Calculated properties

compound & case & theory & Born effective charge Z* of Ta (average) [e] & Born effective charge Z* of Hf (average) [e] & Born effective charge Z* of Zr (average) [e] & Born effective charge Z* of Mg (average) [e] & Born effective charge Z* of O (average) [e] \\
\hline
monoclinic (P21/c) Hf0.5Zr0.5O2 with Mg on 6.25% of the cation sites and Ta on 12.5% of the cation sites & stress-free, one quasi-random Hf13Zr13Ta4Mg2O64 cell & r²SCAN+rVV10 & 6.12 & 5.18 & 5.28 & 2.40 & -2.58 \\